Calculated properties

We ran PBE on Pt3Bi2 (P-3m1) and found that its calculated band-gap energy is 0.0 eV.
When MoReSe2Te2 (P3m1) is calculated with rev-vdW-DF2, the calculated band-gap energy is 0.0 eV.